Relaxed structures from a DFT study of these cases:
- a regular As-As bond with added H near the interface of Al2O3 on As-terminated In0.5Ga0.5As(001)
- a regular As-As bond near the interface of Al2O3 on As-terminated In0.5Ga0.5As(001)

They can include metastable forms and reference structures, such as a clean host or a free molecule. Learned potentials proposed many of the starting structures, and made any amorphous part.

A periodic cell (Al58As56Ga24H5In24O81, charge -1), relaxed in r2SCAN:
248
Lattice="11.849 0 0 0 11.7451 0 -0.5169 -0.4714 31.2563" pbc="T T T"
As 7.939 2.143 0.216
As 4.06 4.62 0.198
As 7.797 7.202 0.201
As 9.866 10.161 0.212
As 1.148 0.904 0.274
As 10.688 4.846 0.42
H 5.157 5.655 0.387
As 0.653 6.581 0.543
As 3.529 9.362 0.64
In 5.856 8.668 1.536
In 0.017 2.814 1.607
Ga 2.714 11.453 1.65
In 5.737 2.869 1.663
In 11.475 8.79 1.764
Ga 8.805 11.703 1.764
Ga 2.612 5.739 1.894
Ga 8.961 5.797 1.895
As 4.136 1.293 3.066
As 7.344 10.175 3.136
As 10.146 1.466 3.175
As 7.363 4.332 3.171
As 4.205 7.192 3.175
As 1.451 4.161 3.348
As 1.37 10.092 3.258
As 10.094 7.305 3.425
Ga 8.706 2.832 4.64
Ga 2.808 8.645 4.646
In 5.736 11.625 4.603
Ga 2.875 2.729 4.698
In 5.723 5.72 4.696
In 11.701 5.718 4.736
Ga 8.652 8.75 4.736
In 11.639 11.621 4.657
As 1.444 1.299 6.146
As 7.348 1.332 6.105
As 4.151 10.155 6.117
As 4.188 4.211 6.19
As 10.045 4.279 6.168
As 1.464 7.199 6.165
As 7.3 7.233 6.166
As 10.058 10.179 6.182
Ga 8.7 -0.105 7.607
In 5.789 2.764 7.648
In 11.686 2.796 7.586
Ga 2.797 5.707 7.601
Ga 8.685 5.771 7.612
In 5.722 8.704 7.634
In 11.679 8.672 7.608
Ga 2.794 11.586 7.615
As 4.162 1.303 9.109
As 10.08 1.339 9.067
As 1.42 4.27 9.077
As 7.346 4.294 9.104
As 4.139 7.181 9.072
As 10.059 7.219 9.095
As 1.43 10.131 9.1
As 7.346 10.175 9.091
In 11.672 -0.128 10.542
Ga 2.791 2.803 10.53
Ga 8.737 2.82 10.518
In 11.633 5.707 10.543
Ga 2.778 8.62 10.541
In 5.771 -0.136 10.606
In 5.71 5.736 10.573
Ga 8.702 8.711 10.56
As 1.397 1.384 11.997
As 7.381 1.408 12.024
As 1.373 7.169 12.009
As 7.313 7.225 12.012
As 4.189 10.051 11.996
As 10.089 10.172 12.044
As 4.132 4.242 12.062
As 10.085 4.21 12.053
Ga 2.801 -0.157 13.305
Ga 8.665 5.711 13.405
Ga 8.772 -0.017 13.481
Ga 2.679 5.67 13.483
In -0.181 8.656 13.505
In -0.158 2.79 13.603
In 5.803 2.842 13.555
In 5.759 8.64 13.597
As 4.146 1.246 14.792
As 1.433 10.25 14.82
As 4.012 7.114 14.936
As 9.975 7.142 14.874
As 7.423 10.274 14.892
As 1.395 4.248 15.147
As 7.325 4.42 15.06
As 10.133 1.342 15.151
Ga 8.791 8.782 16.316
Ga 2.856 8.859 16.273
In 5.634 -0.204 16.37
Ga 2.789 2.52 16.412
Ga 8.702 2.929 16.469
In 11.529 5.785 16.484
In -0.085 -0.235 16.618
In 5.524 5.721 16.578
As 0.759 7.974 17.505
As 6.589 7.975 17.512
H 8.426 0.328 17.744
As 2.121 0.583 17.79
As 7.321 1.367 17.773
As 4.562 3.518 17.76
As 10.647 9.463 17.933
As 4.672 9.602 17.866
As 9.982 4.516 18.246
H 1.083 7.682 18.957
Al 3.003 3.965 19.435
O 9.611 -0.236 19.747
O 1.401 4.679 19.744
O 6.875 5.905 19.823
Al -0.172 3.761 19.86
Al 6.916 7.855 19.907
O -0.006 1.974 19.966
Al 8.63 5.717 19.974
Al 1.571 1.071 20.081
Al 7.467 1.755 20.201
O 6.943 9.628 20.189
O 4.528 0.369 20.315
O 8.771 7.492 20.401
Al 10.405 1.057 20.508
O 9.138 2.343 20.524
Al 8.338 10.678 20.524
O 2.741 2.51 20.633
O 3.816 5.18 20.552
Al 5.633 10.838 20.631
O 6.099 2.807 20.707
Al 4.495 1.983 20.756
Al 5.47 5.76 20.874
O 7.134 0.177 20.959
Al 2.123 5.859 21.032
O 5.45 7.529 21.081
O 1.141 -0.105 21.284
O 2.629 7.538 21.395
O 11.14 3.889 21.583
O 8.735 4.968 21.603
O 0.38 6.409 21.591
Al 9.848 8.249 21.66
O -0.306 8.909 21.84
O 9.128 9.873 21.885
Al 9.337 3.336 22.019
Al 4.138 8.333 22.006
O 4.739 10.047 22.016
O 10.503 0.743 22.283
O 6.235 5.141 22.4
Al 1.081 7.87 22.384
Al 0.65 10.419 22.375
O 4.405 2.677 22.488
Al 6.177 3.34 22.461
O 1.984 4.786 22.492
O 7.796 2.559 22.643
Al 0.181 5.008 22.627
Al 2.71 3.225 22.753
Al 7.922 5.909 22.924
O 9.29 7.17 22.991
O 1.935 9.411 23.031
Al 9.73 10.834 23.241
Al 11.413 1.848 23.339
O 1.234 2.444 23.296
Al 4.794 10.985 23.584
O 5.886 0.76 23.724
O 10.105 3.009 23.672
O 4.098 7.722 23.704
O 11.41 10.726 23.829
O 8.467 0.019 24.016
Al 7.471 1.479 24.009
O 3.532 0.519 24.109
O 1.23 7.308 24.079
O 7.089 7.073 24.216
O 6.11 3.159 24.303
O 11.435 5.185 24.31
Al 4.631 1.948 24.428
O 8.309 4.86 24.383
O 6.137 10.03 24.382
O 9.057 9.442 24.533
O 3.218 3.31 24.607
Al 8.812 7.718 24.631
Al 2.579 8.573 24.569
Al 5.39 7.183 24.77
O 3.764 9.971 24.846
Al 9.957 4.297 24.907
O -0.017 1.391 25.004
Al 7.718 10.449 24.991
Al 6.677 4.625 25.111
Al 1.522 2.395 25.208
O 5.113 5.48 25.253
Al 0.808 6.097 25.317
Al -0.128 -0.289 25.411
Al 3.022 -0.294 25.672
O 7.888 1.656 25.801
Al 3.597 4.624 25.805
O 2.468 5.905 25.928
O 9.572 6.964 25.963
Al 5.32 9.843 26.001
O 1.358 10.742 25.953
O 4.932 1.976 26.246
O 0.964 3.693 26.224
O 2.461 1.308 26.269
O 5.306 8.083 26.294
O 2.231 8.435 26.326
O 9.854 3.442 26.445
O 10.323 0.037 26.484
Al 9.509 1.653 26.619
O 7.108 10.214 26.619
O 6.815 4.081 26.75
Al 6.545 2.32 26.759
O 0.289 6.719 26.891
O 4.424 11.122 26.868
Al 10.576 7.54 27.27
O 11.143 9.244 27.278
O 3.496 3.858 27.437
Al 1.137 9.551 27.36
Al 3.495 2.041 27.534
Al 2.125 6.97 27.488
Al 1.092 3.664 27.966
Al 5.193 7.599 28.026
Al 10.615 10.813 28.008
O 3.822 6.511 28.245
Al 9.688 3.695 28.308
Al 6.748 4.842 28.345
Al 7.688 9.981 28.302
O 9.367 1.928 28.38
O 6.88 1.993 28.41
O 6.587 6.575 28.359
O 8.422 8.427 28.377
O 0.452 11.133 28.402
O 1.846 2.134 28.584
Al 4.749 11.221 28.64
O 11.348 4.085 28.69
O 8.46 4.897 28.747
O 1.664 5.295 28.696
O 1.771 8.437 28.671
O 9.02 11.128 28.671
O 4.7 9.141 28.754
O 4.447 1.338 28.896
O 10.345 6.726 28.854
Al 3.608 4.874 28.983
O 6.53 11.149 29.024
Al 8.446 6.833 29.12
Al 7.966 0.787 29.22
O 5.402 4.089 29.191
O 2.972 11.023 29.151
Al 1.574 0.47 29.339
Al -0.101 5.696 29.418
Al 3.069 9.266 29.584
Al 5.675 2.357 29.708
H 6.392 5.574 31.032
H 10.484 10.672 31.139

A periodic cell (Al58As56Ga24H5In24O81, charge +1), relaxed in r2SCAN:
248
Lattice="11.849 0 0 0 11.7451 0 -0.5169 -0.4714 31.2563" pbc="T T T"
As 7.948 2.182 0.219
As 4.13 4.739 0.19
As 7.915 7.437 0.22
As 1.112 0.833 0.314
As 10.636 4.843 0.38
H 5.237 5.764 0.366
H 10.147 11.36 0.433
As 0.671 6.492 0.452
As 3.436 9.321 0.621
H 8.777 8.591 0.688
In 5.762 8.623 1.5
In 11.815 8.783 1.63
In 11.688 2.839 1.683
In 5.708 3.028 1.686
Ga 2.772 11.386 1.76
Ga 8.38 0.351 1.897
Ga 2.618 5.739 1.884
Ga 8.962 5.881 1.865
As 4.147 1.346 3.02
As 7.321 10.182 3.03
As 10.1 1.431 3.236
As 7.396 4.415 3.173
As 4.189 7.185 3.198
As 1.438 4.152 3.303
As 10.175 7.452 3.283
As 1.418 10.109 3.362
In 5.748 11.669 4.588
Ga 2.861 2.752 4.697
Ga 8.692 2.908 4.684
In 5.736 5.754 4.732
In 11.707 5.803 4.665
Ga 2.864 8.649 4.716
Ga 8.718 8.798 4.691
In 11.646 11.614 4.736
As 1.453 1.336 6.147
As 7.344 1.374 6.096
As 10.082 4.353 6.13
As 7.339 7.297 6.119
As 4.201 10.189 6.121
As 4.189 4.223 6.172
As 1.472 7.209 6.162
As 10.048 10.193 6.206
Ga 8.694 -0.068 7.622
In 11.697 2.851 7.589
Ga 2.805 5.72 7.608
Ga 8.7 5.816 7.599
In 5.769 8.736 7.649
In 11.691 8.678 7.63
Ga 2.815 11.615 7.622
In 5.781 2.79 7.667
As 10.09 1.377 9.045
As 4.16 7.204 9.045
As 4.17 1.322 9.114
As 1.432 4.3 9.081
As 7.357 4.332 9.075
As 10.065 7.237 9.097
As 1.445 10.157 9.082
As 7.363 10.212 9.104
In -0.169 -0.101 10.535
Ga 2.797 2.825 10.54
Ga 8.742 2.852 10.512
Ga 2.795 8.639 10.534
In 5.777 -0.113 10.63
In 11.64 5.729 10.562
In 5.72 5.761 10.573
Ga 8.717 8.736 10.576
As 1.403 1.402 11.99
As 7.392 1.438 12.016
As 10.089 4.225 12.048
As 1.389 7.197 11.998
As 7.323 7.247 12.005
As 4.196 10.061 11.992
As 10.107 10.195 12.037
As 4.146 4.261 12.052
Ga 2.805 -0.144 13.302
Ga 8.67 5.728 13.408
Ga 8.781 0.003 13.481
Ga 2.689 5.689 13.48
In -0.168 8.676 13.511
In -0.154 2.803 13.606
In 5.81 2.86 13.563
In 5.766 8.651 13.605
As 4.151 1.259 14.784
As 1.445 10.268 14.82
As 4.021 7.124 14.934
As 9.987 7.156 14.867
As 7.431 10.287 14.883
As 10.14 1.353 15.147
As 1.403 4.264 15.134
As 7.332 4.436 15.058
Ga 8.799 8.795 16.314
Ga 2.862 8.867 16.274
In 5.638 -0.193 16.364
Ga 2.792 2.532 16.408
Ga 8.71 2.942 16.468
In 11.535 5.793 16.484
In -0.078 -0.223 16.622
In 5.526 5.727 16.586
As 0.77 7.98 17.497
As 6.599 7.979 17.508
H 8.432 0.331 17.727
As 2.132 0.595 17.791
As 7.326 1.37 17.756
As 4.564 3.517 17.761
As 10.656 9.47 17.929
As 4.683 9.61 17.86
As 9.988 4.508 18.234
H 1.1 7.692 18.948
Al 3 3.95 19.44
O 9.593 -0.266 19.738
O 1.397 4.656 19.748
O 6.868 5.887 19.82
Al -0.175 3.734 19.853
Al 6.91 7.835 19.907
O -0.013 1.945 19.966
Al 8.625 5.701 19.964
Al 1.567 1.047 20.091
Al 7.459 1.736 20.184
O 6.928 9.605 20.191
O 4.502 0.351 20.315
O 8.764 7.474 20.403
Al 10.394 1.026 20.495
O 9.131 2.316 20.514
Al 8.318 10.657 20.523
O 3.81 5.154 20.568
Al 5.611 10.816 20.61
O 2.733 2.498 20.673
O 6.094 2.79 20.704
Al 4.495 1.963 20.761
O 7.112 0.161 20.941
Al 5.467 5.737 20.877
Al 2.115 5.834 21.043
O 5.443 7.505 21.082
O 1.136 -0.125 21.296
O 2.617 7.514 21.405
O 11.132 3.865 21.574
O 8.737 4.947 21.592
O 0.37 6.387 21.597
Al 9.834 8.235 21.662
O -0.323 8.893 21.853
O 9.107 9.855 21.889
Al 9.335 3.31 22.002
Al 4.13 8.312 21.998
O 4.726 10.028 22.009
O 10.49 0.7 22.273
O 6.24 5.12 22.407
Al 1.064 7.849 22.388
Al 0.633 10.402 22.386
O 4.411 2.649 22.5
Al 6.181 3.318 22.456
O 1.964 4.746 22.499
O 7.796 2.539 22.641
Al 0.165 4.983 22.621
Al 2.691 3.173 22.711
Al 7.931 5.886 22.912
O 9.281 7.155 22.997
O 1.916 9.39 23.037
Al 9.721 10.823 23.233
Al 11.402 1.795 23.339
O 1.227 2.386 23.303
Al 4.792 10.969 23.57
O 5.889 0.739 23.735
O 10.102 2.967 23.655
O 4.089 7.711 23.704
O 11.394 10.717 23.847
O 8.47 0.007 24.031
Al 7.475 1.465 24.011
O 3.528 0.506 24.109
O 1.218 7.281 24.089
O 7.081 7.03 24.234
O 6.12 3.139 24.311
O 11.425 5.154 24.315
Al 4.63 1.934 24.408
O 8.324 4.839 24.375
O 6.128 10.008 24.378
O 9.039 9.425 24.543
O 3.208 3.277 24.602
Al 8.793 7.704 24.631
Al 2.571 8.556 24.551
Al 5.379 7.172 24.766
O 3.756 9.959 24.843
Al 9.956 4.243 24.884
O -0.057 1.378 25.03
Al 7.705 10.439 24.991
Al 6.677 4.634 25.079
Al 1.509 2.371 25.195
O 5.102 5.466 25.245
Al 0.813 6.05 25.315
Al -0.16 -0.31 25.443
Al 3.003 -0.308 25.654
O 7.901 1.632 25.819
Al 3.595 4.6 25.774
O 2.476 5.888 25.93
O 1.349 10.72 25.93
O 9.532 6.993 26.002
Al 5.294 9.837 25.986
O 4.936 1.95 26.244
O 0.975 3.678 26.221
O 2.439 1.288 26.283
O 5.299 8.078 26.294
O 2.227 8.42 26.311
O 9.862 3.415 26.439
O 10.339 0 26.571
Al 9.533 1.615 26.626
O 7.073 10.222 26.624
Al 6.554 2.324 26.733
O 6.819 4.081 26.723
O 0.3 6.67 26.917
O 4.385 11.101 26.882
Al 10.606 7.532 27.244
O 11.154 9.226 27.315
Al 1.138 9.538 27.33
O 3.512 3.844 27.424
Al 3.512 2.034 27.493
Al 2.161 6.971 27.455
Al 1.098 3.645 27.958
Al 5.217 7.606 28.02
Al 10.623 10.762 28.147
O 3.839 6.524 28.239
Al 9.688 3.702 28.273
Al 6.755 4.829 28.31
O 6.604 6.562 28.337
Al 7.633 10.029 28.302
O 9.358 1.94 28.392
O 6.868 2.045 28.419
O 0.512 11.128 28.362
O 1.842 2.127 28.624
O 8.337 8.497 28.553
Al 4.74 11.231 28.638
O 11.349 4.099 28.663
O 8.457 4.889 28.747
O 1.697 5.269 28.685
O 1.788 8.435 28.655
O 8.968 11.154 28.68
O 10.32 6.743 28.828
O 4.718 9.139 28.776
O 4.424 1.352 28.892
Al 3.615 4.886 28.94
O 6.501 11.209 29.047
Al 8.412 6.83 29.078
Al 7.971 0.831 29.181
O 5.408 4.118 29.198
O 3.002 11.031 29.227
Al 1.594 0.445 29.278
Al -0.077 5.733 29.295
Al 3.08 9.253 29.57
Al 5.632 2.38 29.674
As 10.876 10.272 31.02

A periodic cell (Al58As56Ga24H5In24O81, charge +1), relaxed in r2SCAN:
248
Lattice="11.849 0 0 0 11.7451 0 -0.5169 -0.4714 31.2563" pbc="T T T"
H 8.437 8.199 0.069
As 7.979 2.216 0.195
As 4.083 4.681 0.189
As 7.402 7.083 0.151
H 5.197 5.699 0.349
As 0.966 0.871 0.379
As 10.581 4.903 0.355
As 0.642 6.53 0.478
As 10.924 10.984 0.549
As 3.437 9.356 0.635
In 5.76 8.604 1.582
Ga 8.736 0.242 1.698
In 5.721 2.942 1.679
In 11.636 2.941 1.733
Ga 8.783 5.888 1.801
In 11.756 8.717 1.797
Ga 2.694 11.375 1.768
Ga 2.61 5.761 1.894
As 4.098 1.328 3.017
As 7.388 10.24 2.963
As 7.354 4.362 3.193
As 4.146 7.209 3.238
As 10.096 1.499 3.298
As 1.43 4.194 3.328
As 10.046 7.38 3.284
As 1.397 10.107 3.426
In 5.776 11.656 4.522
Ga 2.848 2.757 4.7
Ga 8.655 2.896 4.726
In 5.714 5.749 4.723
In 11.652 5.804 4.675
Ga 8.666 8.834 4.66
Ga 2.843 8.65 4.772
In 11.629 11.655 4.763
As 7.307 1.355 6.114
As 7.32 7.302 6.112
As 4.22 10.207 6.114
As 1.452 1.348 6.172
As 4.168 4.229 6.182
As 10.052 4.352 6.161
As 1.421 7.209 6.182
As 10.025 10.194 6.198
Ga 8.674 -0.078 7.623
In 11.679 2.854 7.603
Ga 2.775 5.72 7.61
Ga 8.683 5.833 7.606
In 5.756 8.733 7.646
In 11.661 8.694 7.639
Ga 2.825 11.618 7.622
In 5.762 2.792 7.67
As 4.142 7.203 9.044
As 4.163 1.326 9.131
As 10.073 1.369 9.05
As 1.419 4.297 9.098
As 7.344 4.332 9.08
As 10.049 7.245 9.114
As 1.442 10.161 9.082
As 7.352 10.201 9.115
In -0.174 -0.099 10.531
Ga 8.733 2.852 10.512
Ga 2.786 8.639 10.533
In 5.774 -0.114 10.632
Ga 2.789 2.825 10.552
In 11.632 5.735 10.567
In 5.708 5.762 10.568
Ga 8.707 8.738 10.588
As 1.398 1.397 11.998
As 7.39 1.434 12.025
As 1.388 7.194 12.009
As 7.314 7.241 12.011
As 4.192 10.059 11.996
As 10.109 10.196 12.046
As 10.085 4.224 12.053
As 4.141 4.266 12.063
Ga 2.803 -0.148 13.303
Ga 8.668 5.729 13.406
Ga 8.784 0.002 13.485
Ga 2.691 5.693 13.493
In -0.166 8.676 13.515
In -0.152 2.806 13.605
In 5.809 2.861 13.561
In 5.761 8.646 13.604
As 4.153 1.254 14.784
As 1.458 10.258 14.832
As 9.989 7.153 14.871
As 7.437 10.274 14.883
As 4.027 7.125 14.958
As 1.41 4.256 15.146
As 7.334 4.437 15.059
As 10.15 1.353 15.152
In 5.643 -0.207 16.35
Ga 8.81 8.792 16.318
Ga 2.87 8.864 16.303
Ga 2.802 2.522 16.413
Ga 8.717 2.946 16.457
In 11.546 5.795 16.479
In -0.067 -0.23 16.618
In 5.545 5.729 16.595
As 0.776 7.978 17.51
As 6.622 7.973 17.54
H 8.441 0.324 17.71
As 7.334 1.363 17.729
As 2.151 0.577 17.795
As 4.588 3.5 17.764
As 10.665 9.468 17.936
As 4.711 9.615 17.891
As 9.995 4.526 18.244
H 1.094 7.682 18.962
Al 3.02 3.948 19.424
O 9.588 -0.296 19.749
O 1.417 4.653 19.728
Al -0.153 3.727 19.821
O 6.905 5.873 19.843
O 0.001 1.931 19.927
Al 6.923 7.817 19.942
Al 8.662 5.708 20.004
Al 1.585 1.03 20.09
Al 7.452 1.723 20.143
O 6.928 9.58 20.225
O 4.488 0.356 20.328
Al 10.391 1.035 20.42
O 9.123 2.311 20.477
O 8.76 7.468 20.521
Al 8.305 10.637 20.532
O 3.83 5.148 20.565
Al 5.586 10.796 20.575
Al 4.513 1.976 20.738
O 2.742 2.507 20.676
O 6.118 2.795 20.694
O 7.1 0.153 20.91
Al 5.493 5.716 20.884
Al 2.129 5.84 21.015
O 5.456 7.48 21.1
O 1.127 -0.13 21.308
O 2.623 7.518 21.392
O 11.161 3.816 21.555
O 8.791 4.944 21.631
O 0.37 6.377 21.557
Al 9.803 8.241 21.797
O -0.339 8.863 21.894
O 9.094 9.881 21.944
Al 9.345 3.278 21.978
Al 4.141 8.297 21.997
O 4.71 10.019 21.995
O 10.493 0.739 22.216
O 6.279 5.107 22.415
Al 1.067 7.815 22.392
Al 0.64 10.369 22.377
O 4.438 2.662 22.484
Al 6.205 3.306 22.456
O 1.977 4.763 22.477
O 7.813 2.515 22.638
Al 0.173 4.974 22.574
Al 2.725 3.195 22.652
Al 7.962 5.857 22.949
O 9.259 7.152 23.149
O 1.896 9.361 23.057
Al 9.76 11.008 23.114
O 1.269 2.413 23.244
Al -0.385 1.819 23.265
O 10.115 2.914 23.617
Al 4.784 10.97 23.553
O 5.881 0.741 23.732
O 4.094 7.7 23.703
O 11.377 10.745 23.804
O 8.472 -0.016 24.03
Al 7.465 1.452 24.013
O 3.522 0.524 24.096
O 1.278 7.189 24.059
O 6.143 3.141 24.309
O 11.415 5.127 24.262
O 7.042 6.917 24.343
Al 4.63 1.949 24.4
O 8.375 4.82 24.412
O 6.122 10.012 24.365
Al 2.58 8.524 24.547
O 3.22 3.29 24.581
O 9.003 9.324 24.729
Al 9.993 4.164 24.839
Al 5.325 7.13 24.812
Al 8.68 7.643 24.805
O 3.739 9.975 24.826
O 0.008 1.398 24.957
Al 7.707 10.406 24.994
Al 1.548 2.405 25.139
Al 6.694 4.649 25.093
O 5.093 5.423 25.271
Al 0.914 5.891 25.259
Al -0.137 -0.275 25.378
Al 2.999 -0.282 25.643
O 7.872 1.62 25.811
Al 3.616 4.559 25.81
O 2.567 5.907 25.933
Al 5.272 9.861 25.972
O 1.339 10.771 25.962
O 1.01 3.782 26.126
O 4.899 1.999 26.248
O 2.427 1.325 26.262
O 5.241 8.106 26.284
O 2.219 8.441 26.3
O 9.915 3.372 26.401
O 9.234 7.035 26.395
O 10.324 0.039 26.459
Al 9.487 1.622 26.607
O 7.026 10.251 26.628
Al 6.528 2.325 26.732
O 6.82 4.063 26.724
O 0.321 6.654 26.733
O 4.363 11.131 26.874
Al 10.759 7.541 27.173
O 11.162 9.248 27.183
Al 1.151 9.56 27.323
Al 2.169 6.969 27.438
Al 3.473 2.009 27.529
O 3.401 3.828 27.479
Al 1.154 3.696 27.904
Al 10.555 10.782 27.945
O 6.653 6.558 28.044
Al 5.225 7.625 28.009
Al 9.734 3.69 28.237
Al 6.771 4.834 28.318
O 3.862 6.533 28.262
Al 8.523 6.841 28.28
Al 7.586 10.049 28.308
O 9.349 1.942 28.366
O 6.851 2.037 28.407
O 0.372 11.09 28.425
O 8.526 4.949 28.548
O 1.767 2.099 28.599
O -0.463 4.102 28.62
O 1.665 5.359 28.647
O 1.756 8.43 28.634
O 8.248 8.521 28.611
Al 4.704 11.227 28.645
O 8.974 11.151 28.637
O 10.418 6.79 28.728
O 4.684 9.164 28.763
O 4.405 1.348 28.914
Al 3.625 4.908 28.983
O 6.478 11.224 29.057
Al 7.96 0.843 29.193
O 5.401 4.123 29.164
O 2.908 11.034 29.174
Al 1.474 0.429 29.294
Al -0.096 5.722 29.346
Al 3.039 9.256 29.58
Al 5.633 2.384 29.685
H 10.219 10.066 30.374

A periodic cell (Al58As56Ga24H5In24O81, charge +2, net moment 1 μB), relaxed in r2SCAN:
248
Lattice="11.849 0 0 0 11.7451 0 -0.5169 -0.4714 31.2563" pbc="T T T"
As 8.008 2.201 0.17
As 4.171 4.759 0.212
As 7.944 7.453 0.232
H 5.294 5.773 0.346
As 1.01 0.861 0.395
As 10.69 4.9 0.41
As 0.715 6.56 0.47
As 3.478 9.367 0.649
As 10.967 10.989 0.595
H 8.854 8.582 0.672
In 5.846 8.724 1.511
In 5.782 2.986 1.645
Ga 8.795 0.277 1.692
In 11.743 2.935 1.767
In -0.017 8.724 1.822
Ga 2.752 11.408 1.785
Ga 2.688 5.812 1.889
Ga 8.978 5.89 1.877
As 4.174 1.366 3.011
As 7.463 10.273 2.982
As 7.42 4.41 3.166
As 4.255 7.263 3.198
As 10.148 1.532 3.306
As 1.524 4.233 3.335
As 10.165 7.407 3.371
As 1.466 10.136 3.442
In 5.833 -0.053 4.525
Ga 2.923 2.787 4.702
Ga 8.718 2.949 4.72
In 5.784 5.788 4.713
In 11.757 5.807 4.723
Ga 8.727 8.859 4.689
In 11.684 -0.056 4.765
Ga 2.939 8.686 4.761
As 7.365 1.402 6.104
As 7.372 7.329 6.121
As 4.282 10.249 6.119
As 1.512 1.384 6.169
As 4.238 4.27 6.177
As 10.108 4.381 6.175
As 1.516 7.249 6.186
As 10.082 10.235 6.208
Ga 2.872 -0.092 7.628
Ga 8.721 -0.034 7.629
In -0.119 2.877 7.614
Ga 2.842 5.753 7.624
Ga 8.733 5.862 7.619
In -0.127 8.722 7.632
In 5.814 2.826 7.675
In 5.805 8.766 7.654
As 4.207 1.363 9.127
As 10.119 1.402 9.058
As 1.469 4.329 9.096
As 7.391 4.362 9.084
As 4.199 7.237 9.055
As 10.101 7.28 9.106
As 1.488 10.192 9.079
As 7.398 10.235 9.11
In -0.138 -0.079 10.542
Ga 8.771 2.882 10.527
Ga 2.825 8.676 10.542
In 5.809 -0.085 10.635
Ga 2.826 2.853 10.563
In 5.748 5.787 10.587
In 11.663 5.763 10.574
Ga 8.745 8.767 10.591
As 1.427 1.424 11.997
As 7.423 1.458 12.019
As 1.424 7.223 12
As 7.357 7.267 12.01
As 4.231 10.086 11.996
As 10.138 10.218 12.044
As 4.172 4.29 12.061
As 10.118 4.255 12.056
Ga 2.831 -0.12 13.309
Ga 8.69 5.75 13.428
Ga 8.804 0.026 13.496
Ga 2.708 5.712 13.498
In -0.155 8.694 13.528
In -0.137 2.824 13.615
In 5.838 2.88 13.57
In 5.791 8.669 13.612
As 4.18 1.276 14.779
As 1.49 10.266 14.82
As 4.05 7.142 14.932
As 10.015 7.17 14.882
As 7.46 10.297 14.886
As 10.16 1.37 15.149
As 1.417 4.286 15.136
As 7.354 4.447 15.064
Ga 8.816 8.809 16.328
Ga 2.891 8.87 16.29
In 5.654 -0.182 16.369
Ga 2.81 2.557 16.389
Ga 8.723 2.954 16.488
In 11.551 5.802 16.509
In -0.073 -0.215 16.621
In 5.535 5.733 16.591
As 0.793 7.992 17.506
As 6.614 7.984 17.506
H 8.434 0.344 17.738
As 2.141 0.614 17.758
As 7.328 1.383 17.76
As 4.571 3.529 17.752
As 10.68 9.483 17.938
As 4.707 9.615 17.862
As 9.987 4.507 18.232
H 1.127 7.722 18.959
Al 2.989 3.932 19.43
O 9.573 -0.284 19.734
O 1.382 4.636 19.736
O 6.849 5.876 19.81
O -0.03 1.923 19.944
Al -0.185 3.712 19.851
Al 6.895 7.822 19.909
Al 8.607 5.689 19.958
Al 1.552 1.029 20.068
Al 7.431 1.729 20.197
O 6.908 9.589 20.201
O 4.474 0.322 20.315
O 8.75 7.459 20.39
Al 10.374 1.011 20.487
O 9.11 2.303 20.505
Al 8.296 10.644 20.524
O 2.717 2.475 20.637
O 3.791 5.138 20.558
Al 5.59 10.795 20.621
O 6.05 2.771 20.702
Al 4.461 1.928 20.777
O 7.089 0.148 20.94
Al 5.445 5.722 20.864
Al 2.097 5.817 21.031
O 5.423 7.489 21.077
O 1.12 -0.154 21.26
O 2.599 7.495 21.401
O 11.117 3.834 21.572
O 8.713 4.931 21.583
O 0.349 6.366 21.581
Al 9.815 8.214 21.655
O -0.339 8.866 21.834
O 9.093 9.835 21.881
Al 9.306 3.295 21.995
Al 4.111 8.289 22.002
O 4.698 10.008 22.016
O 10.473 0.695 22.267
O 6.21 5.104 22.395
Al 1.045 7.824 22.381
Al 0.619 10.375 22.354
O 4.371 2.627 22.504
Al 6.141 3.305 22.454
O 1.946 4.736 22.491
O 7.757 2.519 22.619
Al 0.146 4.966 22.61
Al 2.669 3.172 22.734
Al 7.895 5.869 22.9
O 9.245 7.137 22.986
O 1.892 9.369 23.036
Al 9.7 10.803 23.223
Al 11.377 1.804 23.323
O 1.206 2.378 23.3
Al 4.75 10.946 23.578
O 5.848 0.719 23.727
O 10.065 2.959 23.651
O 4.064 7.691 23.71
O 11.381 10.691 23.815
O 8.431 -0.024 24.002
Al 7.441 1.436 23.981
O 3.49 0.483 24.126
O 1.201 7.252 24.081
O 7.046 7.009 24.235
O 6.08 3.125 24.305
O 11.406 5.135 24.301
Al 4.595 1.913 24.414
O 8.285 4.82 24.355
O 6.089 9.989 24.385
O 9.014 9.4 24.544
O 3.176 3.261 24.613
Al 8.76 7.678 24.625
Al 2.544 8.527 24.552
Al 5.347 7.15 24.78
Al 9.921 4.254 24.868
O 3.716 9.936 24.86
O -0.082 1.369 25.014
Al 7.675 10.413 24.979
Al 6.646 4.618 25.075
Al 1.485 2.356 25.201
O 5.07 5.444 25.262
Al 0.791 6.024 25.307
Al -0.17 -0.323 25.387
Al 2.973 -0.33 25.677
O 7.87 1.625 25.775
Al 3.567 4.57 25.801
O 2.448 5.859 25.939
O 9.5 6.929 25.979
Al 5.267 9.819 25.996
O 1.302 10.719 25.986
O 4.897 1.939 26.248
O 0.938 3.651 26.234
O 2.405 1.27 26.296
O 5.27 8.059 26.309
O 2.179 8.392 26.313
O 9.83 3.417 26.415
O 10.271 -0.021 26.459
Al 9.502 1.623 26.558
O 7.057 10.205 26.62
Al 6.524 2.304 26.706
O 6.799 4.062 26.717
O 0.266 6.64 26.902
O 4.361 11.083 26.894
Al 10.565 7.475 27.227
O 11.094 9.182 27.25
Al 1.08 9.483 27.331
Al 3.477 1.991 27.521
O 3.452 3.804 27.454
Al 2.116 6.933 27.462
Al 1.062 3.61 27.972
Al 5.172 7.582 28.036
Al 10.533 10.746 27.954
Al 9.656 3.672 28.247
O 3.797 6.493 28.247
O 9.344 1.898 28.332
Al 6.726 4.806 28.308
Al 7.603 9.99 28.302
O 6.848 1.983 28.375
O 6.561 6.538 28.366
O 0.347 11.06 28.441
O 8.319 8.458 28.526
O 1.77 2.067 28.648
O 11.308 4.064 28.673
O 8.429 4.856 28.748
O 1.65 5.237 28.706
O 1.729 8.399 28.662
O 8.972 11.096 28.683
Al 4.699 11.193 28.655
O 10.294 6.713 28.827
O 4.655 9.122 28.784
O 4.4 1.311 28.916
Al 3.582 4.857 28.963
Al 8.387 6.8 29.087
O 6.478 11.162 29.05
Al 7.967 0.802 29.158
O 5.389 4.066 29.183
O 2.903 11.008 29.196
Al 1.471 0.39 29.289
Al -0.122 5.693 29.328
Al 3.013 9.235 29.575
Al 5.647 2.334 29.654
H 10.241 10.087 30.421
